When the neutral V(Cu) defect in Sc4Rh3Cu (P4/mmm) (32-atom supercell, elemental reference states) is calculated with r²SCAN+SOC (remark: doubtful: it includes the strain energy of another functional's geometry), the energy of formation is 1.19 eV.

When the neutral V(W) defect (next to 3 Ag and 9 Al) in W2AgCuAl8 (P312) (36-atom supercell, elemental reference states) is calculated with LDA (remark: doubtful: it includes the strain energy of another functional's geometry), the energy of formation is 0.41 eV.

When a neutral Pt vacancy (site 1 of 3) in Ca2Pt4ZnSi3 (P-4m2) (40-atom cell, from the pure elements) is calculated with WC (remark: doubtful: it includes the strain energy of another functional's geometry), the energy of formation is 1.86 eV.

When the neutral V(Li) defect (site 1 of 3) in Li3LaAt6 (C2) (30-atom supercell, elemental reference states) is calculated with r²SCAN+D4 (remark: doubtful: it includes the strain energy of another functional's geometry), the energy of formation is 3.22 eV.